Calculated properties

An In atom (with a share of the trapped electrons; neighbours O at 2.06, 2.14 and 2.25 Å; nearest metal Ga at 2.68 Å; 2.27 Å from the defect) at an O vacancy (charge 0; the missing O was bonded to 1 In, 1 Ga and 2 Zn; nearest metals Ga at 1.8 Å, In at 2.3 Å, Zn at 2.5 Å, Zn at 2.5 Å and Zn at 3.2 Å) in amorphous InGaZnO4 was studied in LAK on r2SCAN geometries (remark: such values missed their lab check, which had only other elements; a learned potential made the glass), where its QCC C_Q for In-115 equals -429 MHz and its quadrupolar asymmetry equals 0.44.
An In atom (bonded to 5 O; 3.91 Å from the defect) at an O vacancy (charge 0; the missing O was bonded to 1 In and 3 Zn; nearest metals In at 1.5 Å, Zn at 1.7 Å, Zn at 2.4 Å, Zn at 2.4 Å and In at 3.4 Å) in amorphous In-Zn oxide (In:Zn = 1:1) was studied in r²SCAN (remark: such values missed their lab check, which had only other elements; a learned potential made the glass), where its QCC C_Q for In-115 equals 261 MHz and its quadrupolar asymmetry equals 0.52.
An In atom (bonded to 6 O; to 5 O without the defect; 3.63 Å from the defect) at interstitial H (charge -1; as H on metal; nearest metals In at 1.8 Å, In at 2.5 Å, In at 2.9 Å, Zn at 3.3 Å and Zn at 3.5 Å) in amorphous oxide with a metal composition of In:Ga:Zn = 4:1:1 was studied in r²SCAN (remark: such values missed their lab check, which had only other elements; a learned potential made the glass; usually not the lowest form at this charge; includes a lasting rearrangement of the glass), where its QCC C_Q for In-115 equals -190 MHz and its quadrupolar asymmetry equals 0.68.
An In atom (bonded to 6 O at 2.08 to 2.63 Å) in amorphous oxide with a metal composition of In:Ga:Zn = 10:1:1 (quenched, defect-free, sample ID 2) was studied in LAK on r2SCAN geometries (remark: such values missed their lab check, which had only other elements; a learned potential made the glass), where its QCC C_Q for In-115 equals -201 MHz.
An In atom (bonded to 6 O; 3.76 Å from the defect) at interstitial H (charge -1; as H on metal; nearest metals In at 1.9 Å, In at 2.0 Å, In at 2.9 Å, In at 3.1 Å and In at 3.1 Å) in amorphous In2O3 was studied in r²SCAN (remark: such values missed their lab check, which had only other elements; a learned potential made the glass; usually not the lowest form at this charge), where its QCC C_Q for In-115 equals 185 MHz and its quadrupolar asymmetry equals 0.38.
Within LAK on r2SCAN geometries, an In atom (bonded to 6 O; 3.89 Å from the defect) at an O vacancy (charge 0; the missing O was bonded to 1 In and 3 Ga; nearest metals In at 1.5 Å, Ga at 1.6 Å, Ga at 2.7 Å, Ga at 2.7 Å and Ga at 3.1 Å) in amorphous ternary oxide containing indium and gallium in a mole ratio of 1 to 1 (remark: such values missed their lab check, which had only other elements; a learned potential made the glass; includes a lasting rearrangement of the glass) is found to have a QCC C_Q for In-115 of -181 MHz.
Within r²SCAN, an In atom (bonded to 5 O at 2.05 to 2.19 Å) in amorphous oxide with a metal composition of In:Ga:Zn = 3:1:1 (quenched, defect-free, sample ID 4) (remark: such values missed their lab check, which had only other elements; a learned potential made the glass) is found to have a QCC C_Q for In-115 of 328 MHz and a quadrupolar asymmetry of 0.56.